Calculations on PtY6Te5 in P-3m1 with r2SCAN+D4 yield a volume of 28.4 Å3/atom.

With r²SCAN, we obtain for ThRu3 in Pmma a bulk elastic modulus of 156 GPa.